First-principles data

Crystal  Symmetry  Case  Theory  Calculated band-gap energy [eV]  measured
CuSe  F-43m, cubic  -  PBE+D4  0.00  -
rutile MgF2  -  -  HSE06@PBE  9.34  band gap 12.2 eV
NiAs-type IrSn  P63/mmc  +4.5% uniaxial strain along [1-100], other dimensions held  DFT-PBEsol  0.00  -
SnMoS2Se2  P3m1, trigonal  +1.6% biaxial strain in the (0001) plane  PBE+D3(BJ)  0.00  -
MnCl2  -  2D slab, on the lattice of MgCl2  DFT-HSE06  4.56  -
ZrS  P63/mmc, hexagonal  -  DFT-HSE06  0.00  ZrS (NaCl type, Fm-3m): band gap 0 eV (a metal, no gap)
InAlS3  Cm, monoclinic  -  rSCAN  1.44  -
Mg2Zn3O5  Imm2, orthorhombic  -  HSE06@PBE  3.21  Zn0.6Mg0.4O (alloy, wurtzite, P63mc): optical gap 4.35 eV (film, 298 K, direct-gap plot, excitonic edge, barrier layer, optical transmittance)